According to r2SCAN+rVV10, CaMgSn2Se4 in P2/m has a mean atomic volume of 25.4 Å^3/atom.